Calculated properties

We ran HSE on Mg1 Ni1 O4 Pt1 (No. 74) and found that its calculated band gap is 3.84 eV.

When Cr1 N2 W1 (No. 38) is calculated with r²SCAN, the calculated band gap is 0.00 eV.